## threefold-coordinated Si atom bonded to two Si and one O, close to the HfSiO4/Si(001) interface, 0.7 Å into the Si from interface 1, the upper (001) face of Si against HfSiO4, total charge 0, reaction: Si-H + HCl → Si-Cl + H2
RPBE + transition-state theory with a kT/h prefactor results
remark: one path at one site in one model; the products have a lower arrangement; not checked against measurements
log10(k_rev/s⁻¹) with zero-point energy correction at 125 °C: -2.8
log10(k_rev/s⁻¹) with zero-point energy correction at 400 °C: 3.8